DFT results

one adsorbed Sb atom on the bare (110) surface of GaAs by transition-state theory on rev-vdW-DF2 with r2SCAN+rVV10's prefactor (remark: the same calculation in r2SCAN+rVV10 missed its lab check on barriers) -> adatom hop rate per path along the second-easiest diffusion direction at 25 °C 1.2e-08 s⁻¹, adatom hop rate per path along the second-easiest diffusion direction at 100 °C 0.00016 s⁻¹, adatom hop rate per path along the second-easiest diffusion direction at 250 °C 7.6 s⁻¹, adatom hop rate per path along the second-easiest diffusion direction at 400 °C 3000 s⁻¹
amorphous indium-zinc oxide (1:1 In:Zn), O atom (bonded to 2 In and 2 Zn; 2.92 Å from the defect) at interstitial H (charge -1; as a hydroxyl; nearest metals Zn at 2.4 Å, Zn at 2.5 Å, Zn at 2.6 Å, Zn at 2.8 Å and In at 3.3 Å) by LAK on r2SCAN geometries (remark: such values missed their lab check; a learned potential made the glass; it may ionize in a larger cell; metals trap two of the electrons, and in HSE06 such forms are almost never as stable as charge +1) -> ¹⁷O quadrupole coupling constant (C_Q) 2.45 MHz
H-terminated Ge(100)-(2×1) (one H per dimer atom), etch step (*Ge)2(*GeH)Ge• + SF4(g) → (*Ge)2(*GeH)GeF + SF3(g) (the dangling bond taking F from SF4), cell area 1.28 nm² by HSE06-D3(BJ)//r2SCAN+rVV10 (remark: not checked against measurements; a structure isn't fully relaxed; its electronic state is in doubt) -> desorption energy of the gas-phase product 0.22 eV
α-cristobalite SiO2(101) with 4.9 single silanols per nm², band of the skeletal bend at C bonded to Mo and O (mixed with the skeletal bend at Mo bonded to five C and O; torsion of OH bonded to Si; the 4th highest in wavenumber of 4 such; one mode per cell) at the reacting site after the step Mo(CO)6 → Mo(CO)5* + CO, 1.6 nm² cell by rev-vdW-DF2 (remark: such values missed their lab check in r2SCAN+rVV10; the product may have lower forms; less sure, as it couples to atoms that were held) -> band position (harmonic approximation) 317 cm⁻¹
As vacancy in the interfacial region between Al2O3 and the In-terminated InAs(001) substrate, interface 1, upper (001) surface of InAs, cation-terminated, adjoining Al2O3: site 2.0 Å within InAs, bonded to 4 In by HISS (remark: one site in one model; one charge is only metastable; includes a wider rearrangement of the stack; the defect moves or rebonds away from this site; not converged with the cell's size; the same calculation in HSE06 missed its lab check) -> (-1/-3) charge transition level above the VBM of InAs 1.64 eV
amorphous In-Ga-Zn oxide (In:Ga:Zn = 2:3:1), O atom (bonded to 3 Ga and 1 Zn; 3.26 Å from the defect) at an O vacancy (charge +2; the missing O was bonded to 1 In, 1 Ga and 1 Zn; nearest metals Zn at 1.7 Å, Ga at 1.9 Å, In at 2.3 Å, Ga at 3.5 Å and Ga at 3.8 Å) by DFT-r2SCAN (remark: such values missed their lab check; a learned potential made the glass; the sign means little, as η is near 1) -> ¹⁷O quadrupole coupling constant (C_Q) -3.30 MHz, asymmetry parameter of the nuclear quadrupole interaction 0.93
missing O atom with added H near the Al2O3-on-As-terminated-In0.5Ga0.5As(001) interface, a-Al2O3, 1.0 Å from interface 1 = upper As-terminated In0.5Ga0.5As(001) surface in contact with Al2O3 by DFT-HSE06 (remark: one site in one model; includes a wider rearrangement of the stack; not checked against measurements) -> detachment energy of hydrogen as a free atom, with the charge state staying at 0 0.77 eV, H BE w.r.t. isolated atom (Fermi level at In0.5Ga0.5As VB maximum, positive = bound) 1.68 eV, binding energy relative to an isolated H atom with the Fermi level at midgap of In0.5Ga0.5As (positive = bound) 1.42 eV, H removal energy referenced to the free atom at EF = Ev + Eg of In0.5Ga0.5As (positive if bound) 1.25 eV
monoclinic zirconium(IV) oxide in P2_1/c, no. 14, carbon-scandium pair (C_O–Sc_Zr), charge +1, spin 1, on the O site with 3 Zr at a mean 2.09 Å, about C1 symmetry, nucleus: Sc with 6 O at 2.03 to 2.22 Å and 1 C at 2.37 Å, part of the defect, 2.37 Å from the atom with the most spin by r2SCAN on HSE06 geometries (remark: not checked against measurements; the sign means little, as η is near 1) -> eQV_zz/h at the ⁴⁵Sc nucleus 15.4 MHz
monoclinic HfO2(001) between TiN(111) electrodes, O atom (bonded to 2 Hf at 2.15 to 2.17 Å and 3 Ti at 2.15 to 2.42 Å; 3.1 Å from the defect's centre; 1.4 Å outside the electrode's outer plane) at interstitial N (1.4 Å outside the electrode's outer plane) in a stack by PBEsol ΔSCF on r2SCAN geometries (remark: atoms' shifts narrowly missed their lab check; one small model of the interface; the shift's zero is unsure by a few tenths of an eV) -> O 1s binding energy shift referenced to the average in defect-free monoclinic HfO2(001) at 3–5.5 Å from the metal 0.26 eV, initial-state term of ΔEB(O 1s) relative to the mean EB at 3–5.5 Å from the metal in defect-free monoclinic HfO2(001) 0.81 eV, screening part of the O 1s XPS chemical shift, measured from the mean line position 3–5.5 Å away from the metal in (001)-oriented monoclinic HfO2 with the defect absent -0.55 eV
clean Ti(0001) single-crystal surface, ordered monolayer of the phosphonic acid C4H11O3P (R-PO(OH)2 → RPO3H* + ½ H2, R = butyl), areal density 3.37 nm⁻², 1-molecule supercell by rev-vdW-DF2 (remark: not checked against measurements; r2SCAN+rVV10's magnetism here may be an artefact; a packing that reacted further is lower, so the layer may not last; without spin, though the layer may be magnetic) -> monolayer formation energy per molecule from the uncoated substrate and the vapor (negative values favorable) -4.14 eV, energy change per unit area on reaction of the gas with the uncoated surface (negative if energy is released) -14.0 eV/nm²
non-crystalline In–Ga–Zn oxide with [In]:[Ga]:[Zn] = 5:1:3, O atom (neighbours Ga at 2.00 Å (which has 6 O), In at 2.14 Å (6 O), In at 2.19 Å (6 O), In at 2.25 Å (5 O)), pristine, quenched model 6, 1 eV broadening, energies calibrated against the measured ZnO peak by r2SCAN with a full core hole (remark: such values missed their lab check; a learned potential made the glass) -> O K-edge absorption onset at a cross section of 0.25 Mb 531.85 eV, spectral centroid Ec of the oxygen K-edge absorption in the range 528 to 548 eV 538.67 eV, O K-edge XANES peak energy (peak 1 of 3) 533.4 eV, O K-edge NEXAFS peak energy (2nd peak out of 3) 538.2 eV, hν at O K-edge XAS peak 3 of 3 540.7 eV
the aqueous cleavage of the Si-O bond of SiF3-OSiH3 (a cluster model of SiO2) by HF2⁻, 3 further explicit waters, etchant at 1 mol/L, a second alternative to the lowest path found, associative path by PBE0-D3(BJ)/SMD//B3LYP-D4 (remark: this method missed its lab check; rough, as a constrained structure stands in for a saddle) -> activation free energy at 25 °C (largest rise from the reactants or any earlier minimum) 33.3 kJ mol⁻¹
amorphous Ga-Zn oxide (Ga:Zn = 5:1), Ga atom (bonded to 4 O at 1.81 to 1.90 Å) (the higher in coupling of 2 such), defect-free, quenched sample 7 by LAK on r2SCAN geometries (remark: such values missed their lab check; a learned potential made the glass) -> gallium-71 quadrupolar coupling C_Q 18.7 MHz
non-crystalline In–Ga–Zn oxide with [In]:[Ga]:[Zn] = 3:2:1, In atom (bonded to 5 O; 3.36 Å from the defect) at interstitial H (charge -1; as a hydroxyl; nearest metals In at 2.6 Å, In at 2.6 Å, Ga at 2.7 Å, In at 2.7 Å and Ga at 3.0 Å) by LAK on r2SCAN geometries (remark: such values missed their lab check, which had only other elements; a learned potential made the glass; it may ionize in a larger cell; metals trap two of the electrons, and in HSE06 such forms are almost never as stable as charge +1) -> ¹¹⁵In NMR quadrupolar coupling parameter C_Q 315 MHz
non-crystalline In–Ga–Zn oxide with [In]:[Ga]:[Zn] = 10:1:1, In atom (bonded to 5 O; 3.86 Å from the defect) at an O vacancy (charge 0; the missing O was bonded to 4 In; nearest metals In at 1.4 Å, In at 2.1 Å, In at 2.2 Å, In at 2.5 Å and In at 3.8 Å) by HSE06 on r2SCAN geometries (remark: such values missed their lab check, which had only other elements; a learned potential made the glass; it may ionize in a larger cell; the sign means little, as η is near 1) -> ¹¹⁵In NMR quadrupolar coupling parameter C_Q 266 MHz
an intermediate of the gas-phase silylation IrCl(CO)3 + Si2Cl6 → Ir(SiCl3)(CO)3 + SiCl4, singlet, whose only reacting bonds are the old Ir-Cl and the new Ir-Si by ωB97M-V//ωB97X-D3(BJ) (remark: not checked against measurements) -> H_rel (298 K, separated reactants as zero) -133.9 kJ mol⁻¹